First-principles data

[AM05] As3Ga2In (Imm2): energy of formation = -0.28 eV per atom
[M08-HX] BeCd3S4 (P-43m), +1% biaxial strain in the (001) plane, other dimensions held: calculated band gap = 4.78 eV
[HSE] W6Ge2P (P-62m): density of states within about 0.2 eV of the Fermi level = 0.577 states/eV per atom
[r²SCAN] LaScPt2Zn (I-4m2), -1.5% biaxial strain in the (001) plane: lattice constant a = 4.031 Å, lattice constant c = 12.65 Å, density = 10.33 g/cm³, mean distance to the nearest neighbour = 2.780 Å, shortest distance from Zn to its first shell of neighbours = 2.682 Å, longest distance from Zn to its first shell of neighbours = 2.850 Å
[optB88-vdW] Ni2O4Si (Fd-3m), +1.6% biaxial strain in the (110) plane: net moment = 0.57 μB per atom
[GFN1-xTB (tight binding)] Al2Ga2NP3 (R3m): volume = 19.7 Å³ per atom
[r2SCAN+SOC] B4InZr3 (Pmmm): density of states within about 0.2 eV of the Fermi level = 0.305 states/eV per atom
[PBEsol+U] Cu2Mg2O5Zn (Imm2): volume = 11.7 Å³ per atom
[BEEF-vdW] Co2Ge2Y (I4/mmm), +3% biaxial strain in the (001) plane: lowest optical phonon at the zone centre (negative if imaginary) = 127.9 cm⁻¹
[GGA-PBEsol] Br3Ca2O2 (C2/m): energy of formation = -1.76 eV per atom
[GGA-PBEsol] BeSTe4Zn4 (I-4): mean electron mass = 0.12 electron masses
[GGA-PBEsol] Al7Cu2 (P-31m): bulk modulus = 85 GPa
[r²SCAN] Ru3As2 (P-3m1): density = 9.845 g/cm³, mean distance to the nearest neighbour = 2.420 Å, lattice constant a = 3.959 Å, lattice constant c = 5.630 Å, mean distance from the As site to its 7 nearest neighbours = 2.488 Å
[AM05] AgLiSb2Sr2 (P-6m2): calculated band gap = 0.29 eV
[WC] H2HfTe (I4mm): mean electron mass = 0.39 electron masses
[PET-OMat-S (machine-learned potential)] Ru4Al3Ge (P4/mmm): energy of formation = -0.54 eV per atom
[PBEsol+SOC] Cs3AgBr2 (I4/mmm): calculated smallest direct gap = 1.664 eV
[GGA-PBEsol] BrHOSr (P6_3mc), on the lattice of SrHOCl (remark: without LO-TO splitting): top optical phonon = 3615 cm⁻¹
[GGA-PBEsol] AgNi4Sc (F-43m) (remark: doubtful): volume = 12.7 Å³ per atom
[MACE-MPA-0 (machine-learned potential)] BaSrO4 (Pmmm), 1 + 1 superlattice: volume = 17.4 Å³ per atom
[GGA-PBEsol] Ge2Ru3Zn (P4/mmm): density of states within about 0.4 eV of the Fermi level = 0.670 states/eV per atom, highest zone-centre vibration of the computed cell = 262.6 cm⁻¹
[optB88-vdW+SOC] AlMnRu (P4/nmm): density of states within about 0.2 eV of the Fermi level = 1.077 states/eV per atom
[HSE06+D3(BJ)] ordered Hf0.5Ti0.5Te2 (P2/m), at 1.5 GPa: volume = 25.3 Å³ per atom
[PBEsol+SOC] CoTe5 (P2/m), at 2 GPa: density of states within about 0.2 eV of the Fermi level = 0.572 states/eV per atom
[HSE] AgBiZn (C2/m): energy of formation = 0.03 eV per atom
[GLLB-SC] O6SSb2 (C2/c), -0.75% biaxial strain in the (010) plane: calculated band gap = 5.29 eV
[HSE] La2InGa3Al4 (Amm2), +1.6% uniaxial strain along [001], other dimensions held: calculated band gap = 0.00 eV
[GGA-PBEsol] AlCu4Sc (F-43m) (remark: without LO-TO splitting): top optical phonon = 347 cm⁻¹
[DFT-LDA] MoCu2Al (P4/mmm): density of states within about 0.2 eV of the Fermi level = 0.509 states/eV per atom, mean Fermi velocity = 3.596 10⁵ m/s
[DFT-LDA] CGeSi2 (Pmm2), -1.5% uniaxial strain along [010]: density of states within about 0.2 eV of the Fermi level = 0.148 states/eV per atom
[GGA-PBEsol] CaSnTe2 (P4/mmm): bulk modulus = 44 GPa
[optB88-vdW] CuSr (R-3m), -3% uniaxial strain along [0001]: density of states within about 0.2 eV of the Fermi level = 0.556 states/eV per atom, mean Fermi velocity = 4.848 10⁵ m/s, energy relative to the unstrained cell = 3.902 meV/atom, uniaxial stress, positive in tension = -0.861 GPa